crystal & space group & case & theory & remark & EA [eV] & measured \\
\hline
orthorhombic Mg1 O2 Sn1 & Aem2 & free-standing 2D crystal, 3-layer & rev-vdW-DF2 & - & 3.83 & - \\
hexagonal ordered Si0.5Sn0.5 (10-10) surface & P63mc & 7.3 Å film with H-terminated surfaces & GGA-PBE & - & 3.59 & - \\
InGaAlAs3 & Imm2 & (100) surface, 8.2 Å film & PBE+D3 & - & 4.01 & - \\
alpha-divanadium pentoxide (010) surface & Pmmn & film thickness 5.8 Å & r²SCAN & - & 5.17 & V2O5 (Pmmn): electron affinity = 6.46 eV \\
tetragonal potassium aluminium tetrafluoride (KAlF4) & I-4m2 & (100) surface plane, film thickness 11.0 Å & GGA-PBEsol & - & 2.48 & - \\
monoclinic S1 Se1 Sn1 & P21/m & free-standing 2D crystal, 2-layer & HSE06+D3(BJ) & - & 5.09 & - \\
NaYS2 & R-3m & (11-20) surface, 3.9 Å film & rSCAN & - & 2.38 & - \\
chalcopyrite AgInSe2 & I-42d & (110) surface, 4.4 Å film & PBE+D3(BJ) & - & 4.05 & - \\
wurtzite mercury(II) sulfide (10-10) surface & P63mc & film thickness 14.7 Å & HSE & - & 5.10 & - \\
zinc-blende Si0.5Ge0.5 (110) surface & - & 11.8 Å film with H-terminated surfaces & PBE0@PBE & - & 2.93 & - \\
rhombohedral ordered KCl0.5Br0.5 (11-20) surface & R-3m & film thickness 4.6 Å & GGA-PBE & - & 1.65 & - \\
r-BN & R3m & sheet, 2 layers & r2SCAN+rVV10 & doubtful & 1.05 & BN (cubic, F-43m): electron affinity = -0.3 eV \\